r2SCAN+rVV10 gives the band of the antisymmetric Si-N stretch of NH bonded to two Si (one mode per cell) at the reacting site after the step N-H* + SiMe2(NMe2)2 → N-SiMe2(NMe2)* + HNMe2 on β-Si3N4(0001) (NH2: 6.0 nm⁻², NH: 6.0 nm⁻²) (1.5 nm² supercell) (remark: not checked against measurements; the product may have lower forms) an infrared intensity (per cell, field normal to the surface) of 120 km/mol.